Calculated properties

r2SCAN-D4/SMD//B3LYP-D4 run on the aqueous cleavage of the Ge-N bond of Ge(OH)3-NH2 (a cluster model of the oxidised surface of a nitride of Ge) by F⁻, 3 further explicit waters, etchant at 1 mol/L, associative path (remark: this method missed its lab check; the change with temperature is unreliable) finished: log10 of the per-bond transition state theory rate in s⁻¹ at 80 °C in 1 M etchant = 7.7